LDA on r²SCAN+rVV10 geometries gives an unsupported (101) thin film of I41/amd anatase TiO2 with a thickness of 6 metal-atom layers (2×1 lateral cell (39 Å²), no adsorbates, 2 substitutional Dy at Ti sites and 1 V_O, dopants in the subsurface cation layer) (remark: the same calculation in r2SCAN+rVV10 missed its lab check) an E(Dy at site) − E(Dy at mid-film), negative if favorable of -0.177 eV per Dy.